First-principles data

Co₄Ga₁₃ [#12]; r²SCAN; bulk modulus: 119 GPa
Ca₃(BO₃)As [#194]; r2SCAN+rVV10; bulk modulus: 72 GPa
AlB2-type YB2 [P6/mmm]; r²SCAN; bulk modulus: 167 GPa
GaMoO4 [I41md]; r2SCAN+U; bulk modulus: 221 GPa